Ru2PdZn9 (space group P4/mmm, No. 123)
functional: r2SCAN
mean Bader atomic volume of ruthenium: 17.2 Å³
mean Bader atomic volume of palladium: 17.3 Å³
mean Bader atomic volume of zinc: 12.3 Å³

Bi3GaTe6 (space group Cmc2_1, No. 36)
functional: r²SCAN+rVV10 shifted to the HSE06 gap
RI (long-wavelength limit): 4.63
high-frequency relative permittivity: 21.4
refractive index at a wavelength of 589 nm: 5.15
long-wavelength refractive-index anisotropy: 0.628
birefringence (λ = 589 nm): 0.269
energy at which direct absorption first reaches 1 per micrometre: 0.97 eV

Ti2RhIrSb2 (space group Pm)
functional: r2SCAN
shortest Rh–Sb distance: 2.63 Å
shortest Ti–Ir distance: 2.64 Å
shortest Ti–Rh distance: 2.64 Å
shortest Ir–Sb distance: 2.65 Å

Li2US4 (space group Imma, No. 74)
functional: r²SCAN shifted to the HSE06 gap with spin–orbit coupling
RI (long-wavelength limit): 2.65
high-frequency relative permittivity: 7.01
refractive index at a wavelength of 589 nm: 2.98
long-wavelength refractive-index anisotropy: 0.440
birefringence (λ = 589 nm): 0.726
energy at which direct absorption first reaches 1 per micrometre: 1.49 eV

RaSbO2At (space group Cmcm)
functional: r²SCAN+rVV10
per-atom electron population of the occupied Sb(5s) states: 1.5
centre of gravity of the occupied Sb 5s states with respect to the top of the valence band: -6.58 eV
per-atom electron population of the occupied Sb(5p) states: 1.6
centre of gravity of the occupied Sb 5p states with respect to the top of the valence band: -3.59 eV
per-atom electron population of the occupied O(2p) states: 5.1
centre of gravity of the occupied O 2p states with respect to the top of the valence band: -3.16 eV

Tl2NiPtO6 (space group C2/m, No. 12)
functional: HSE06
theoretical band gap E_g: 0.86 eV

Ba2Mg12Si7 (space group P-6, No. 174)
functional: r2SCAN
bulk modulus divided by modulus of rigidity: 1.34
longitudinal wave speed c_L: 6.26 km s⁻¹
v_t: 3.83 km s⁻¹
average speed of sound: 4.23 km s⁻¹
Debye temperature θ_D: 450 K
glass limit of κ_lat: 0.99 W/(m K)

ErU2O2S3 (space group I4/mmm, No. 139)
functional: r2SCAN
net moment of the non-4f electrons: 4.89 μB per formula unit
magnetization μ₀M without 4f moments: 0.37 T
percentage spin polarisation at E_F without 4f moments: 92